Compound, Space group, System, Functional, Remark, Result
wurtzite gallium nitride, "P6₃mc, #186", "molybdenum atom occupying a gallium lattice site, lowest-energy configuration for each charge state", DFT-HSE06, not checked against measurements, "relaxation volume (charge state +1, electron reservoir at the VBM) 4.7 Å^3; relaxation volume ΔV_rel of the +1 charge state, Fermi energy at the conduction band edge 10.8 Å^3; linear strain dependence of the formation energy under in-plane biaxial tension on (001), defect charge +1, Fermi level pinned at the valence band edge -143 meV/%; rate of change of formation energy with axial tensile strain, stress applied along [100] only, charge +1, electron chemical potential at the valence band maximum -48 meV/%"
amorphous SiO₂ surface with an OH density of 4.1 nm⁻², -, "reaction O-[C5H15N2Si]* + Hf(NMe2)4 → O-Hf(NMe2)3* + [C5H15N2Si]NMe2 (Hf(NMe2)4 = tetrakis(dimethylamido)hafnium) at a full inhibitor layer of tris(dimethylamino)(methyl)silane (bound by SiMe(NMe2)3 + H* → SiC5H15N2* + C2H7N; 1.4 per nm²), less one molecule per cell,, slab cell with a surface area of 1.45 nm²", r2SCAN+rVV10, one patch of a glass that a learned potential made; the slab has a lower form, length of the reacting Si–N bond in the transition-state structure 2.45 Å; length of the reacting Hf–O bond in the transition-state structure 4.02 Å; length of the reacting Si–O bond in the transition-state structure 1.66 Å; length of the reacting Hf–N bond in the transition-state structure 2.16 Å